Simulation summary

r²SCAN run on Pr2Zn5Sn (Cmcm, No. 63) finished: shear modulus = 48.0 GPa, elastic modulus = 119 GPa, ν = 0.24, crystal density = 7.22 g/cm3, bulk modulus −V(∂P/∂V) = 75.1 GPa, universal elastic anisotropy (AU) = 0.20
r²SCAN run on Co2IrGa3 (P4/mmm, No. 123) finished: n(Ga 4p) per atom summed over filled states = 2.3, mean energy of the filled gallium 4p states measured from the Fermi level = -4.90 eV